We ran optB88-vdW//rev-vdW-DF2 on the dissociation of adsorbed CH$_{3}$CH$_{2}$NHCH$_{3}$ into adsorbed CH$_{3}$CHNHCH$_{3}$ and H on Ru(10$\bar{1}$5) (remark: the same calculation in rev-vdW-DF2 missed its lab check) and found that its activation barrier from the adsorbed reactant is 0.52 eV and its energy of the transition state relative to the gas-phase reactant is -1.26 eV.